formula; symmetry; case; method; remark; result
VMoN2; P-3m1; (0001) in-plane biaxial strain of -2.4%; MACE-MPA-0 (machine-learned potential); -; "total energy per atom referenced to zero strain 21.79 meV per atom; mean in-plane normal stress in the tension-positive convention -16.07 GPa"
rock-salt PbSe; -; +2% [110] uniaxial strain; rev-vdW-DF2; -; "total energy per atom referenced to zero strain 1.909 meV per atom; uniaxial stress (+ tensile, − compressive) 1.064 GPa"
CdZn3S4; P3m1; +1.5% biaxial strain in the (10-10) plane, other dimensions held; LDA; -; "total energy per atom referenced to zero strain 4.967 meV per atom; mean in-plane normal stress in the tension-positive convention 2.540 GPa"
half-Heusler TiPtGe; F-43m; (111) in-plane biaxial strain of -0.5%; HSE06; doubtful: it includes the strain energy of another functional's geometry; total energy per atom referenced to zero strain 1.480 meV per atom
cubic SrNbO3; -; (001) in-plane biaxial strain of -1.2%; PBEsol; doubtful; total energy per atom referenced to zero strain 4.499 meV per atom
VS2; -; sheet, +2.4% biaxial strain in its plane; r2SCAN; doubtful: the cells may be in different spin or electronic states, so their differences needn't come from the stated change; "total energy per atom referenced to zero strain -34.25 meV per atom; average in-plane stress (tensile positive) 0.314 N/m"
MgZn3O4; P3m1; (0001) in-plane biaxial strain of +0.8%; rigid-ion Morse (force field); -; "total energy per atom referenced to zero strain 0.753 meV per atom; mean in-plane normal stress in the tension-positive convention 1.262 GPa"
NaLiSb2F12; R-3m; under biaxial strain of +1.6% in the (10-10) plane, other dimensions fixed; RPBE; -; "total energy per atom referenced to zero strain 1.510 meV per atom; mean in-plane normal stress in the tension-positive convention 0.754 GPa"
In4Ga2Se5S; -; sheet, +0.75% biaxial strain in its plane; MACE-MPA-0 (machine-learned potential); -; "total energy per atom referenced to zero strain 0.936 meV per atom; average in-plane stress (tensile positive) 0.568 N/m"
Ge5Si7; P3m1; +2% [1-100] uniaxial strain, lateral dimensions fixed; PET-OMAD-S (machine-learned potential); -; "total energy per atom referenced to zero strain 3.795 meV per atom; uniaxial stress (+ tensile, − compressive) 2.833 GPa"
MoN; P6_3/mmc; (0001) in-plane biaxial strain of -2.4%; PET-OMAD-S (machine-learned potential); -; "total energy per atom referenced to zero strain 22.32 meV per atom; mean in-plane normal stress in the tension-positive convention -15.92 GPa"
Ni3Fe; R-3m; -1% [11-20] uniaxial strain; EAM (force field); -; "total energy per atom referenced to zero strain 0.656 meV per atom; uniaxial stress (+ tensile, − compressive) -2.023 GPa"